Simulation summary

formula	symmetry	system	theory	remark	calculated largest energy gap near the Fermi level [eV]	calculated E$_{LUMO}$ − E$_{HOMO}$ [eV]
ZrSnS3Se	Cm	-	r2SCAN+D3(BJ)-ATM	-	0.276	0.276
Ga7P6As	R3m	Ge substituting for Ga (site 6 of 7), 1 in 21	PBEsol	doubtful: it relaxed to a cell whose proportions differ from the given one's by over 8%	0.830	0.000
MgIn2SnAs4	I-42m	-	HSE06	-	0.986	0.986
Al$_{3}$As$_{4}$Ga$_{3}$P$_{2}$	Pm	-	optB88-vdW	-	1.339	1.339